First-principles data

Formula & Space group & Case & Method & Remark & Result \\
\hline
amorphous TiO$_2$ with 4.1 OH per 100 Å² of surface & - & reaction [C2H5O]* + HfCl4 → Cl* + [C2H5O]HfCl3 at a full inhibitor layer of ethanol (bound by EtOH + OH* → C2H5O* + H2O; 4.1 per nm²), less one molecule per cell,, 1.46 nm² cell, gas at 10 Pa & transition-state theory on ωB97M-V//r2SCAN+rVV10 & not checked against measurements; a higher saddle may lie on the way; in the adsorbed product the ligand only bridges to the surface; no saddle was found; one patch of a glass that a learned potential made; the product can fall back, so it assumes a further step that takes 1 s; the products lie above the transition state; with estimated vibrations & log10 of the net rate per site in s⁻¹, ignoring competing reactions (150 °C) -2.7; log10 of the net rate per site in s⁻¹, ignoring competing reactions (250 °C) -0.7; log10 of the net rate per site in s⁻¹, ignoring competing reactions (350 °C) 2.5 \\
solid Ir(C11H18P)(CO) (C11H18P has SMILES CCP(CC)CCc1cc[cH-]c1) & - & molecular crystal, space group Pna21, 4 formula units per primitive cell, hypothetical packing copied from the Rh analogue & rev-vdW-DF2 & - & mean Ir-C bond length 2.223 Å; mean Ir-P bond length 2.237 Å; shortest intermolecular C-H contact 2.57 Å; shortest intermolecular H-H contact 2.16 Å; shortest intermolecular C-C contact 3.36 Å; shortest intermolecular Ir-C contact 4.22 Å \\
a-Si$_3$N$_4$ surface bearing 4.3 NH$_2$ groups and 4.3 NH groups per nm² & - & (ethylcyclopentadienyl)(pyrrolyl)ruthenium adsorbed on a full inhibitor layer of acetic acid (bound by AcOH + NH2* → C2H3O2* + NH3; 4.3 per nm²), less one molecule per cell,, 1.16 nm² cell & rev-vdW-DF2//r2SCAN+rVV10 & not checked against measurements; one patch of a glass that a learned potential made; the slab has a lower form & molecular adsorption energy (negative if bound) -0.90 eV \\
amorphous oxide with a metal composition of In:Ga:Zn = 2:3:1 & - & In atom (bonded to 5 O; 3.90 Å from the defect) at an O vacancy holding one H (charge -1; as H on metal; the missing O was bonded to 1 In and 2 Ga; nearest metals Ga at 1.8 Å, Ga at 1.8 Å, In at 2.1 Å, Ga at 3.6 Å and Ga at 3.6 Å) & LAK on r2SCAN geometries & such values missed their lab check, which had only other elements; a learned potential made the glass; it may ionize in a larger cell; metals trap two of the electrons, and in HSE06 such forms are almost never as stable as charge +1 & quadrupole coupling C_Q of ¹¹⁵In -142 MHz \\
InGaZnO$_4$ in a low-density amorphous state at 4.75 g/cm³ & - & O atom (neighbours Zn at 1.83 Å (which has 3 O), Ga at 1.88 Å (4 O), In at 2.08 Å (4 O); 3.21 Å from the defect) at an O vacancy (charge +2; the missing O was bonded to 2 In and 1 Zn; nearest metals Zn at 2.4 Å, Zn at 2.8 Å, In at 2.9 Å, Ga at 3.9 Å and Zn at 4.0 Å), 1 eV broadening, energy scale calibrated to ZnO's measured peak & r2SCAN with a full core hole & not checked against measurements; a learned potential made the glass; includes a lasting rearrangement of the glass & peak cross-section of the O K-edge absorption (1st of 4 peaks) 0.83 Mb; peak cross-section of the O K-edge absorption (2nd of 4 peaks) 0.90 Mb; peak cross-section of the O K-edge absorption (3rd of 4 peaks) 0.52 Mb; peak cross-section of the O K-edge absorption (4th of 4 peaks) 0.45 Mb \\
P/TiN(100) (single adatom, bare surface) & - & - & r2SCAN+rVV10 & - & distance to the nearest Ti atom (at the easiest hop's saddle) 2.48 Å; height above the clean surface's outermost atom (at the easiest hop's saddle) 2.02 Å; Bader charge (at the easiest hop's saddle) -0.74 e; magnitude of its Hirshfeld spin moment (at the easiest hop's saddle) 0.69 μB \\
bare Cu(111) versus methylated amorphous SiO$_2$ (SiOCH model) with 2.8 Si-CH$_3$ per nm² and 1.4 OH per nm² & - & initial uptake of TiBr4 after the inhibitor (dimethylamino)trimethylsilane (100 Pa; a layer with a one-molecule gap in each cell wherever it stays, which leaves SiOCH with none), precursor at 10 Pa & transition-state theory on r2SCAN+rVV10 (no better than guessing on published processes) & this method missed its lab check on sticking probabilities; first steps on ideal surfaces, not a film's selectivity; one patch of a glass that a learned potential made; the slab may have a lower form; this approach missed its lab check on selectivity; uptake on Cu(111) is rough & log10 of the uptake rate on Cu(111) over that on SiOCH (250 °C) 4.0 \\
clean ruthenium (0001) surface & - & reaction [C2H5O]* + Ru(tmm)(CO)3 → [C2H5O]Ru(tmm)(CO)2* + CO (Ru(tmm)(CO)3 = tricarbonyl(trimethylenemethane)ruthenium) at a full inhibitor layer of ethanol (bound by EtOH → C2H5O* + ½ H2; 5.7 per nm²), less one molecule per cell,, 1.57 nm² cell, gas at 10 Pa & transition-state theory on r2SCAN+rVV10 & not checked against measurements; from a constrained structure, not a true saddle; the top may be a constrained point on the way into the layer; with estimated vibrations & Arrhenius activation energy of the reaction from the adsorbed state (250 °C) 0.35 eV; log10 of the prefactor of the reaction from the adsorbed state in s⁻¹ (250 °C) 12.1; log10 of the rate constant of the reaction from the adsorbed state in s⁻¹ (250 °C) 8.6; log10 of the reverse rate constant in s⁻¹ (250 °C) -0.8; log10 of the reaction probability per collision (250 °C) -5.9 \\
SeF$_2$⁺ + O + 2e⁻ channel in electron ionization of gaseous SeOF$_2$ & - & - & B2GP-PLYP-D3(BJ)//ωB97X-D3(BJ) & not checked against measurements & thermochemical threshold energy at 0 K 14.29 eV \\
Cu & Fm-3m & free-standing 3.92 nm thick (111) film, 19 atomic layers & r²SCAN & not checked against measurements & excess energy over the bulk crystal (0 K) 0.056 eV/atom; excess energy per nominal surface area (0 K) 1.53 J/m² \\
thermal ALD of Rh on Rh(111) from Rh(EtCp)(cod), then CH3CH(CH3)OH & - & doses: 10 Pa for 2 s then 100 Pa for 10 s, with 5 s purges, cod: 1,5-cyclooctadiene & a mean-field microkinetic model on r2SCAN+rVV10//rev-vdW-DF2 (worse than guessing on published processes) & this model missed its lab check; the model has no sink for the precursor's carbon, so any that stays limits growth; the slab's lower magnetic state isn't used; no growth of Rh, with solid C favoured; that may be false, as this functional puts deposition too far uphill & net Rh growth per cycle (100 °C) 0.00 atoms/nm²; net Rh growth per cycle (200 °C) 0.00 atoms/nm²; net Rh growth per cycle (300 °C) 0.00 atoms/nm²; net Rh growth per cycle (400 °C) 0.00 atoms/nm² \\
gas-phase reaction MoF5(NHtBu) → MoF5 + NHtBu & - & - & a collision-limit estimate on PBE0-D3(BJ) & not checked against measurements & log10 of an upper bound on the high-pressure rate constant in s⁻¹ (200 °C) -1.7; log10 of an upper bound on the high-pressure rate constant in s⁻¹ (300 °C) 2.2; log10 of an upper bound on the high-pressure rate constant in s⁻¹ (400 °C) 5.0 \\